crystal & theory & remark & hopping barrier on the upper terrace [eV] & hopping barrier along the step's foot [eV] & barrier for descending the step by a hop, from its upper edge [eV] & Ehrlich-Schwoebel barrier by a hop (descent saddle less terrace saddle) [eV] & barrier for descending the step by exchange, from its upper edge [eV] & Ehrlich-Schwoebel barrier by exchange (descent saddle less terrace saddle) [eV] \\
\hline
single Al adatom at a type-A step edge (square microfacet) of Rh(111) & PBEsol & the same calculation in r2SCAN+rVV10 missed its lab check on barriers & 0.196 & 0.604 & 0.481 & 0.421 & 0.460 & 0.400 \\